K₂Pt₃SnSe₆ (P-3m1, trigonal) was studied in Boltzmann equation in r2SCAN, where its Wigner coherence term as a fraction of the total lattice thermal conductivity at 300 K (r2SCAN, Boltzmann transport) equals 5.55 %, its max-to-min anisotropy ratio of the phonon thermal conductivity at 300 K from r²SCAN BTE calculations equals 5.51, its 300 K lattice thermal conductivity (LTC) in the lowest-κ direction from r2SCAN Boltzmann transport calculations equals 0.43 W/mK, its mode-averaged phonon linewidth normalized by frequency at 300 K with the r2SCAN meta-GGA equals 1.7 % and its r2SCAN direction-averaged lattice thermal conductivity κL at 300 K equals 1.7 W/mK. Within Boltzmann equation in r2SCAN, ZrCuSiAs-type LaZnAsO (P4/nmm) is found to have a Wigner coherence term as a fraction of the total lattice thermal conductivity at 300 K (r2SCAN, Boltzmann transport) of 2.49 %, a max-to-min anisotropy ratio of the phonon thermal conductivity at 300 K from r²SCAN BTE calculations of 2.41, a 300 K lattice thermal conductivity (LTC) in the lowest-κ direction from r2SCAN Boltzmann transport calculations of 3.18 W/mK, a mean fractional phonon linewidth at T = 300 K from r²SCAN Boltzmann transport calculations of 1.96 % and an average κL at 300 K (BTE, r2SCAN) of 6.17 W/mK. Al₂MoO₆ (P4₂/mnm, tetragonal) was studied in Boltzmann equation in r2SCAN, where its Wigner coherence term as a fraction of the total lattice thermal conductivity at 300 K (r2SCAN, Boltzmann transport) equals 6.84 %, its max-to-min anisotropy ratio of the phonon thermal conductivity at 300 K from r²SCAN BTE calculations equals 1.23, its 300 K lattice thermal conductivity (LTC) in the lowest-κ direction from r2SCAN Boltzmann transport calculations equals 9.79 W/mK, its mode-averaged phonon linewidth normalized by frequency at 300 K with the r2SCAN meta-GGA equals 2.1 % and its average κL at 300 K (BTE, r2SCAN) equals 11.29 W/mK. SrCaP₂ (P-62m, hexagonal) was studied in Boltzmann equation in r2SCAN, where its Wigner coherence term as a fraction of the total lattice thermal conductivity at 300 K (r2SCAN, Boltzmann transport) equals 4.00 %, its max-to-min anisotropy ratio of the phonon thermal conductivity at 300 K from r²SCAN BTE calculations equals 1.09, its 300 K lattice thermal conductivity (LTC) in the lowest-κ direction from r2SCAN Boltzmann transport calculations equals 5.10 W/mK, its mean fractional phonon linewidth at T = 300 K from r²SCAN Boltzmann transport calculations equals 1.50 %, its average κL at 300 K (BTE, r2SCAN) equals 5.25 W/mK and its mean phonon thermal conductivity κph at 300 K and 20 nm grain size calculated with the r2SCAN functional equals 2.19 W/mK. Within Boltzmann equation in r2SCAN+rVV10, CaY₂Te₄ (P2/m, monoclinic) is found to have a Wigner coherence term as a fraction of the total lattice thermal conductivity at 300 K (r2SCAN, Boltzmann transport) of 2.00 %, a max-to-min anisotropy ratio of the phonon thermal conductivity at 300 K from r²SCAN BTE calculations of 2.04, a 300 K lattice thermal conductivity (LTC) in the lowest-κ direction from r2SCAN Boltzmann transport calculations of 2.30 W/mK, a mean fractional phonon linewidth at T = 300 K from r²SCAN Boltzmann transport calculations of 1.20 % and an average κL at 300 K (BTE, r2SCAN) of 3.66 W/mK. stannite Cu₂ZnSiTe₄ (I-42m, tetragonal) was studied in Boltzmann equation in r2SCAN, where its Wigner coherence term as a fraction of the total lattice thermal conductivity at 300 K (r2SCAN, Boltzmann transport) equals 1.38 %, its ratio of the largest to the smallest principal lattice thermal conductivity at 300 K calculated with r2SCAN equals 1.26, its lattice thermal conductivity along the least conductive direction at 300 K (r2SCAN) equals 7.30 W/mK, its mode-averaged phonon linewidth normalized by frequency at 300 K with the r2SCAN meta-GGA equals 1.0 % and its average κL at 300 K (BTE, r2SCAN) equals 8.56 W/mK. Sc₄In₂O (I4/mmm, tetragonal) was studied in Boltzmann equation in r2SCAN, where its Wigner coherence term as a fraction of the total lattice thermal conductivity at 300 K (r2SCAN, Boltzmann transport) equals 2.08 % and its mean fractional phonon linewidth at T = 300 K from r²SCAN Boltzmann transport calculations equals 1.68 %. Mg3SnO (Pm-3m) was studied in Boltzmann equation in r2SCAN, where its Wigner coherence term as a fraction of the total lattice thermal conductivity at 300 K (r2SCAN, Boltzmann transport) equals 9.42 % and its mode-averaged phonon linewidth normalized by frequency at 300 K with the r2SCAN meta-GGA equals 3.6 %. Within Boltzmann equation in r2SCAN, spinel MgSc₂S₄ is found to have a Wigner coherence term as a fraction of the total lattice thermal conductivity at 300 K (r2SCAN, Boltzmann transport) of 4.43 %, a max-to-min anisotropy ratio of the phonon thermal conductivity at 300 K from r²SCAN BTE calculations of 1.00, a 300 K lattice thermal conductivity (LTC) in the lowest-κ direction from r2SCAN Boltzmann transport calculations of 10.37 W/mK, a mean fractional phonon linewidth at T = 300 K from r²SCAN Boltzmann transport calculations of 1.10 % and a r2SCAN direction-averaged lattice thermal conductivity κL at 300 K of 10.4 W/mK. Within Boltzmann equation in r2SCAN, ScSnH (P-6m2, hexagonal) is found to have a Wigner coherence term as a fraction of the total lattice thermal conductivity at 300 K (r2SCAN, Boltzmann transport) of 0.75 % and a mode-averaged phonon linewidth normalized by frequency at 300 K with the r2SCAN meta-GGA of 2.2 %. Within Boltzmann equation in r2SCAN, zircon-type TmVO₄ is found to have a Wigner coherence term as a fraction of the total lattice thermal conductivity at 300 K (r2SCAN, Boltzmann transport) of 4.89 %, a max-to-min anisotropy ratio of the phonon thermal conductivity at 300 K from r²SCAN BTE calculations of 1.23, a 300 K lattice thermal conductivity (LTC) in the lowest-κ direction from r2SCAN Boltzmann transport calculations of 6.89 W/mK, a mean fractional phonon linewidth at T = 300 K from r²SCAN Boltzmann transport calculations of 2.25 %, an average κL at 300 K (BTE, r2SCAN) of 7.41 W/mK and a mean phonon thermal conductivity κph at 300 K and 20 nm grain size calculated with the r2SCAN functional of 3.42 W/mK. Within Boltzmann equation in r2SCAN+rVV10, Y3InTe2 (Immm) is found to have a Wigner coherence term as a fraction of the total lattice thermal conductivity at 300 K (r2SCAN, Boltzmann transport) of 1.78 % and a mean fractional phonon linewidth at T = 300 K from r²SCAN Boltzmann transport calculations of 0.62 %. When AgGaTe2 (I-42d) is measured, the thermal conductivity is 1 W/(m K) (chalcopyrite, 300 K). AgGaTe2 (I-42d) was studied in Boltzmann equation in r2SCAN, where its Wigner coherence term as a fraction of the total lattice thermal conductivity at 300 K (r2SCAN, Boltzmann transport) equals 4.88 %, its max-to-min anisotropy ratio of the phonon thermal conductivity at 300 K from r²SCAN BTE calculations equals 1.00, its 300 K lattice thermal conductivity (LTC) in the lowest-κ direction from r2SCAN Boltzmann transport calculations equals 1.74 W/mK, its mean fractional phonon linewidth at T = 300 K from r²SCAN Boltzmann transport calculations equals 3.09 % and its average κL at 300 K (BTE, r2SCAN) equals 1.74 W/mK. Within Boltzmann equation in r2SCAN+rVV10, tetragonal AgInS₂ is found to have a Wigner coherence term as a fraction of the total lattice thermal conductivity at 300 K (r2SCAN, Boltzmann transport) of 17.00 %, a max-to-min anisotropy ratio of the phonon thermal conductivity at 300 K from r²SCAN BTE calculations of 1.04, a 300 K lattice thermal conductivity (LTC) in the lowest-κ direction from r2SCAN Boltzmann transport calculations of 0.69 W/mK, a mean fractional phonon linewidth at T = 300 K from r²SCAN Boltzmann transport calculations of 3.60 % and an average κL at 300 K (BTE, r2SCAN) of 0.70 W/mK. Within Boltzmann equation in r2SCAN+rVV10, MgHg₂CdS₄ (I-42m, tetragonal) is found to have a Wigner coherence term as a fraction of the total lattice thermal conductivity at 300 K (r2SCAN, Boltzmann transport) of 13.57 %, a max-to-min anisotropy ratio of the phonon thermal conductivity at 300 K from r²SCAN BTE calculations of 1.87, a 300 K lattice thermal conductivity (LTC) in the lowest-κ direction from r2SCAN Boltzmann transport calculations of 0.59 W/mK, a mean fractional phonon linewidth at T = 300 K from r²SCAN Boltzmann transport calculations of 3.78 % and an average κL at 300 K (BTE, r2SCAN) of 0.93 W/mK. InSbSe (Pm, monoclinic) was studied in Boltzmann equation in r2SCAN+rVV10, where its Wigner coherence term as a fraction of the total lattice thermal conductivity at 300 K (r2SCAN, Boltzmann transport) equals 0.87 %, its max-to-min anisotropy ratio of the phonon thermal conductivity at 300 K from r²SCAN BTE calculations equals 8.04, its 300 K lattice thermal conductivity (LTC) in the lowest-κ direction from r2SCAN Boltzmann transport calculations equals 0.87 W/mK, its mean fractional phonon linewidth at T = 300 K from r²SCAN Boltzmann transport calculations equals 0.94 % and its average κL at 300 K (BTE, r2SCAN) equals 3.30 W/mK.